{"compound": "gas-phase dissociative ionization e⁻ + W(CO)4(NMe3) → W(CO)4⁺ + NMe3 + 2 e⁻", "method": "B2GP-PLYP-D3(BJ)//ωB97X-D3(BJ)", "remark": "not checked against measurements", "0 K thermochemical limit for the reaction [eV]": 10.26}
{"compound": "the gas-phase ion-pair formation e⁻ + Ti(NHtBu)(OMe)3 → Ti(OMe)3⁻ + NHtBu⁺ (rearranged) + e⁻", "method": "r²SCAN-D4//ωB97X-D3(BJ)", "remark": "not checked against measurements", "0 K thermochemical limit for the reaction [eV]": 8.40}
{"compound": "gas-phase dissociative ionization e⁻ + ReO2(NMe2) → ReO2 + NMe2⁺ (rearranged) + 2 e⁻", "method": "r²SCAN-D4//ωB97X-D3(BJ)", "remark": "not checked against measurements", "0 K thermochemical limit for the reaction [eV]": 10.33}
{"compound": "gas-phase ion-pair formation e⁻ + PH2(hmds) → PH(hmds)⁺ + H⁻ + e⁻", "system": "hmds: bis(trimethylsilyl)amido", "method": "ωB97M-V//ωB97X-D3(BJ)", "remark": "not checked against measurements", "0 K thermochemical limit for the reaction [eV]": 8.77}
{"compound": "gas-phase dissociative ionization e⁻ + AlCl2(iPr-amd) → AlCl(iPr-amd)⁺ + Cl + 2 e⁻", "system": "iPr-amd: N,N'-diisopropylacetamidinato", "method": "r²SCAN-D4//ωB97X-D3(BJ)", "remark": "not checked against measurements", "0 K thermochemical limit for the reaction [eV]": 10.79}
{"compound": "gas-phase dissociative electron attachment e⁻ + YEt2(OH) → YEt2 + OH⁻", "method": "PBE0-D3(BJ)//ωB97X-D3(BJ)", "remark": "not checked against measurements", "0 K thermochemical limit for the reaction [eV]": 3.76}
{"compound": "gas-phase dissociative ionization e⁻ + Cr(CO)4(NMe3) → Cr(CO)4⁺ + NMe3 + 2 e⁻", "method": "r²SCAN-D4//ωB97X-D3(BJ)", "remark": "not checked against measurements; a ground state's spin is unsure", "0 K thermochemical limit for the reaction [eV]": 9.27}
{"compound": "the gas-phase dissociative ionization e⁻ + Mg(NEt2)(OH) → Mg(OH)⁺ + NEt2 + 2 e⁻", "method": "CCSD(T)//ωB97X-D3(BJ)", "remark": "not checked against measurements", "0 K thermochemical limit for the reaction [eV]": 10.48}
{"compound": "the gas-phase dissociative ionization e⁻ + PdCl2(tmeda) → PdCl2⁺ + tmeda + 2 e⁻", "system": "tmeda: tetramethylethylenediamine", "method": "r²SCAN-D4//ωB97X-D3(BJ)", "remark": "not checked against measurements", "0 K thermochemical limit for the reaction [eV]": 13.17}
{"compound": "gas-phase dissociative ionization e⁻ + Ti(OMe)4(AsH3) → Ti(OMe)4⁺ + AsH3 + 2 e⁻", "method": "ωB97M-V//ωB97X-D3(BJ)", "remark": "not checked against measurements", "0 K thermochemical limit for the reaction [eV]": 8.97}
{"compound": "gas-phase dissociative ionization e⁻ + LaH(iPr)2 → La(iPr)2⁺ + H + 2 e⁻", "method": "PBE0-D3(BJ)//ωB97X-D3(BJ)", "remark": "not checked against measurements", "0 K thermochemical limit for the reaction [eV]": 7.20}
{"compound": "gas-phase dissociative ionization e⁻ + Nb(SiMe3)Cl4 → NbCl4 + SiMe3⁺ + 2 e⁻", "method": "ωB97M-V//ωB97X-D3(BJ)", "remark": "not checked against measurements", "0 K thermochemical limit for the reaction [eV]": 7.67}